DFT results

With DD-r2SCAN, we obtain for a complex of a vanadium dopant on a silicon site and a fluorine dopant on a carbon site in 4H-SiC (charge-state-specific ground-state geometry) (remark: not checked against measurements) a lowest eigenvalue of the elastic dipole tensor in charge state +2, with the Fermi level at the VBM (positive for lattice expansion) of 4.7 eV, a second-largest principal value of the elastic dipole tensor P_ij at q = +2 with the Fermi level at the valence band edge (positive sign for expansion) of 15.2 eV and a largest principal elastic dipole component, q = +2, Fermi level referenced to and set at the VBM (positive sign for lattice dilation) of 15.6 eV.